Simulation summary

Q: What does HSE06 give for vanadium (V, which isn't a vacancy) on Ti's site in rutile TiO2 (P42/mnm) (charge 0, spin 1/2, about C2v symmetry, nucleus: Ti with 6 O at 1.94 to 1.98 Å, 3.58 Å from the atom with the most spin, mean of 4 alike) (remark: not checked against measurements; its structure isn't quite that of the measured centre)?
A: The C_Q(⁴⁷Ti) is -18.1 MHz and the quadrupole asymmetry parameter is 0.38.